First-principles data

Crystal	Method	Remark	Result
Fm-3m Al(111) on Pnma SrZnO2(001)	r²SCAN+rVV10	this method failed a lab check: work of separation	work per unit area to separate the interface into two free surfaces 1.55 J m⁻²
Ag<sub>3</sub>Sn(001) (Pmmn)/Bi<sub>2</sub>O<sub>3</sub>(010) (P2<sub>1</sub>/c)	r²SCAN+rVV10	this method failed a lab check: work of separation	work per unit area to separate the interface into two free surfaces 0.564 J m⁻²
Li<sub>2</sub>O(111) (Fm-3m)/BiNbO<sub>4</sub>(010) (Pnna)	r²SCAN+rVV10	-	work per unit area to separate the interface into two free surfaces 1.25 J m⁻²; closest atomic contact across the interface 1.78 Å; interface dipole barrier -0.752 eV
I4/mmm In(101) on I4/mmm Bi2O2Se(112)	r²SCAN+rVV10	this method failed a lab check: work of separation	work per unit area to separate the interface into two free surfaces 0.785 J m⁻²
InBO<sub>3</sub>(10-11) (R-3c)/Al<sub>2</sub>O<sub>3</sub>(01-12) (R-3c)	r²SCAN+rVV10	-	work per unit area to separate the interface into two free surfaces 1.50 J m⁻²; closest atomic contact across the interface 1.91 Å; interface dipole barrier -0.161 eV
SrTiO<sub>3</sub>(110) (Pm-3m)/Bi<sub>2</sub>SiO<sub>5</sub>(110) (Cmc2<sub>1</sub>)	r²SCAN+rVV10	-	work per unit area to separate the interface into two free surfaces 1.14 J m⁻²; closest atomic contact across the interface 2.10 Å; interface dipole barrier 0.950 eV
RbLuSe<sub>2</sub>(0001) (R-3m)/Mg<sub>3</sub>BN<sub>3</sub>(10-10) (P6<sub>3</sub>/mmc)	r²SCAN+rVV10	-	work per unit area to separate the interface into two free surfaces 0.214 J m⁻²; closest atomic contact across the interface 3.04 Å; interface dipole barrier -0.879 eV
R-3m NaErS2(10-14) on P42/mnm SnO2(100)	r²SCAN+rVV10	-	work per unit area to separate the interface into two free surfaces 0.641 J m⁻²; closest atomic contact across the interface 2.32 Å; interface dipole barrier -1.00 eV
Pt(110) (Fm-3m)/Ag<sub>2</sub>SO<sub>4</sub>(111) (Fddd), fit 4	r²SCAN+rVV10	this method failed a lab check: work of separation	work per unit area to separate the interface into two free surfaces 1.56 J m⁻²
K(110)/MoC(10−10) interface	r²SCAN+rVV10	-	reversible work per unit area to separate the interface into two free surfaces 1.40 J m⁻²; W<sub>ad</sub> (capped at 2γ_metal) 0.265 J m⁻²; contact angle 0 degrees; interfacial distance 2.48 Å
Cu(001)/Ta-terminated tungsten carbide-structured TaN(0001) interface	r²SCAN+rVV10	-	reversible work per unit area to separate the interface into two free surfaces 4.73 J m⁻²; W<sub>ad</sub> (capped at 2γ_metal) 4.04 J m⁻²; contact angle 0 degrees; interfacial distance 2.16 Å
ZrSi(111) (Cmcm)/ZrO<sub>2</sub>(111) (Fm-3m)	r²SCAN+rVV10	this method failed a lab check: work of separation	work per unit area to separate the interface into two free surfaces 1.18 J m⁻²
Ta<sub>3</sub>AlC<sub>2</sub>(0001) (P6<sub>3</sub>/mmc)/HfO<sub>2</sub>(101) (P4<sub>2</sub>/nmc)	r²SCAN+rVV10	this method failed a lab check: work of separation	work per unit area to separate the interface into two free surfaces 2.19 J m⁻²
I41/amd Sn(100) on R32 Ni3S2(10-11), fit 2	r²SCAN+rVV10	-	work per unit area to separate the interface into two free surfaces 1.04 J m⁻²; closest atomic contact across the interface 2.57 Å; work function of Sn minus that of Ni<sub>3</sub>S<sub>2</sub> -0.575 eV
SnTe(111) (Fm-3m)/Ba<sub>2</sub>Bi<sub>2</sub>O<sub>5</sub>(10-1) (P2<sub>1</sub>/c)	r²SCAN+rVV10	-	work per unit area to separate the interface into two free surfaces 0.694 J m⁻²; closest atomic contact across the interface 2.10 Å; interface dipole barrier 2.23 eV
C2/m Nb2Se(001) on P-3m1 ZrS2(0001)	r²SCAN+rVV10	this method failed a lab check: work of separation	work per unit area to separate the interface into two free surfaces 0.791 J m⁻²